First-principles data

transition-state theory on optB88-vdW//r²SCAN+rVV10 gives MoCl5 adsorbed on a full inhibitor layer of ethanol (bound by EtOH → C2H5O* + ½ H2; 4.7 per nm²) on bare Cu(111) (1.48 nm² cell) (remark: not checked against measurements; the inhibitors move aside, over an unknown barrier; with estimated vibrations) a Arrhenius activation energy of molecular desorption (400 °C) of 2.21 eV, a log10 of the rate constant of molecular desorption in s⁻¹ (250 °C) of -3.6, a log10 of the rate constant of molecular desorption in s⁻¹ (400 °C) of 1.1 and a log10 of the rate constant of molecular desorption in s⁻¹ (550 °C) of 4.1.
transition-state theory on ωB97M-V//r²SCAN+rVV10 predicts that tetrakis(dimethylamido)hafnium adsorbed on a full inhibitor layer of methanethiol (bound by MeSH + OH* → CH3S* + H2O; 3.3 per nm²), less one molecule per cell, on amorphous HfO2 with 6.7 OH per nm² (1.19 nm² cell) (remark: not checked against measurements; one patch of a glass that a learned potential made; with estimated vibrations) has a Arrhenius activation energy of molecular desorption (250 °C) of 1.22 eV, a log10 of the rate constant of molecular desorption in s⁻¹ (150 °C) of 4.6, a log10 of the rate constant of molecular desorption in s⁻¹ (250 °C) of 7.4 and a log10 of the rate constant of molecular desorption in s⁻¹ (350 °C) of 9.2.
transition-state theory on rev-vdW-DF2//r²SCAN+rVV10 gives tricarbonyl(2,3-dimethylbutadiene)ruthenium adsorbed on a full inhibitor layer of trimethoxy(propyl)silane (bound by Si(nPr)(OMe)3 → SiC5H13O2* + CH3O*; 1.7 per nm²), less one molecule per cell, on bare TiN(100) (1.78 nm² cell) (remark: not checked against measurements; with estimated vibrations) a Arrhenius activation energy of molecular desorption (250 °C) of 1.18 eV, a log10 of the rate constant of molecular desorption in s⁻¹ (150 °C) of 6.3, a log10 of the rate constant of molecular desorption in s⁻¹ (250 °C) of 9.0 and a log10 of the rate constant of molecular desorption in s⁻¹ (350 °C) of 10.8.
transition-state theory on ωB97M-V//r²SCAN+rVV10 gives SiH4 adsorbed on Cl-terminated Si₀.₅Ge₀.₅(100)-(2×1) (one Cl per dimer atom) (1.22 nm² cell) (remark: not checked against measurements; one random arrangement of the alloy) a Arrhenius activation energy of molecular desorption (250 °C) of 0.05 eV, a log10 of the rate constant of molecular desorption in s⁻¹ (150 °C) of 12.4, a log10 of the rate constant of molecular desorption in s⁻¹ (250 °C) of 12.6, a log10 of the rate constant of molecular desorption in s⁻¹ (350 °C) of 12.6 and a log10 of the rate constant of molecular desorption in s⁻¹ (450 °C) of 12.6.